{"formula": "a-InGaZnO4", "case": "O atom (bonded to 2 In and 1 Ga; 3.08 Å from the defect) at interstitial H (charge -1; as H on metal; nearest metals Zn at 1.7 Å, Ga at 1.7 Å, Ga at 3.1 Å, In at 3.4 Å and In at 3.4 Å)", "xc": "LAK on r2SCAN geometries", "remark": "such values missed their lab check; a learned potential made the glass; usually not the lowest form at this charge; includes a lasting rearrangement of the glass", "C_Q (e²qQ/h) of ¹⁷O [MHz]": 5.46}